compound	space group	case	method	calculated bandgap energy [eV]
tetragonal Ga2TiZr2	P4/mbm, no. 127	(101) facet, 11.6 Å thin film	HSE06 hybrid DFT	0.00